transition-state theory on PBEsol with r2SCAN+rVV10's prefactor run on a single Mo adatom on Cu(100) with Au in a quarter of its top layer (remark: not checked against measurements; the adatom is metastable, as it's lower once it enters or rearranges the surface; the added element's arrangement is assumed) finished: adatom hop rate per path along the easy diffusion direction at 25 °C = 3400 s⁻¹, adatom hop rate per path along the easy diffusion direction at 100 °C = 240000 s⁻¹, adatom hop rate per path along the easy diffusion direction at 250 °C = 3e+07 s⁻¹, adatom hop rate per path along the easy diffusion direction at 400 °C = 4.3e+08 s⁻¹